Calculated properties

monoclinic SbTeSe4 (space group C2/m, No. 12), R-3m configuration by PET-OMAD-S (machine-learned potential) (remark: doubtful: it includes the strain energy of another functional's geometry) -> energy relative to the C2/c ordering 5.452 meV atom⁻¹
tetragonal BeZnTe2 (space group P-4m2, No. 115), (001) biaxial strain, ε = -0.75% by GGA-PBEsol -> lowest optical-branch frequency at the BZ center (negative for an imaginary mode) 72.92 cm⁻¹, orientationally averaged electronic relative permittivity ε_r,∞ 8.241, n_∞ (orientational average) 2.871
C12H8O4S4 (space group C2221), -2.4% biaxial strain in the (001) plane by r2SCAN+D3(BJ)-ATM -> effective mass of electrons 1.62 m₀
trigonal Na2PdNiH6 (space group P-3m1, No. 164) by MACE-MPA-0 (machine-learned potential) -> VRH shear modulus G 16.64 GPa, polycrystalline Young's modulus (Hill) 43.90 GPa, second-order elastic constant C11 57.03 GPa, second-order elastic constant C12 19.64 GPa, second-order elastic constant C13 8.97 GPa, second-order elastic constant C33 226.5 GPa
trigonal Zr5Se6Te4 (space group P-3m1, No. 164) by rev-vdW-DF2 (remark: doubtful: it includes the strain energy of another functional's geometry) -> formation energy from the elements -1.2 eV per atom
cubic TiFeNiAl (space group F-43m, No. 216) by PBEsol+SOC (remark: doubtful) -> magnetic moment per atom 0.1 μB per atom
Zr2Ta3NbN2 (space group P4mm) by PBEsol+DMFT -> maximum long-time d-shell magnetic moment in the paramagnetic phase 0.085 μB, largest instantaneous d-shell magnetic moment 1.718 μB, quasiparticle mass enhancement 1.015
monoclinic Cu2ZnGa2S5 (space group Cm, No. 8) by GGA-PBEsol -> effective mass of electrons 0.13 m₀
hexagonal HgMgTe2 (space group P63mc, No. 186) by GGA-PBEsol -> lowest optical-branch frequency at the BZ center (negative for an imaginary mode) 15.31 cm⁻¹
tetragonal Pt2CuAl4 (space group I4/mmm, No. 139), in the Co2CuAl4 lattice by GGA-PBEsol -> Poisson's ratio ν_H in the Hill approximation 0.334, polycrystalline longitudinal sound velocity 5.629 km s⁻¹, isotropic aggregate V_S 2.813 km s⁻¹, Debye temperature from elastic wave velocities 396.4 K
Ti3MoIr4 (space group R-3m) by GGA-PBEsol -> V/N 15 Å³/atom
tetragonal PrTeCl (space group P4/nmm, No. 129) by TASK -> highest spin magnetic moment among all atomic sites 1.930 μB
orthorhombic Cu2HgGeSe3Te (space group Ama2, No. 40) by GGA-PBEsol -> V/N 24 Å³/atom
orthorhombic Zr6FeMg5 (space group Immm, No. 71) by HSE -> theoretical band-gap energy 0.0 eV
cubic Cr6SnPb (space group Pm-3, No. 200) by GGA-PBEsol -> formation energy from the elements 0.4 eV per atom
orthorhombic CSe2 (space group Pnma, No. 62) by LDA (remark: doubtful: it includes the strain energy of another functional's geometry) -> formation energy from the elements 0.9 eV per atom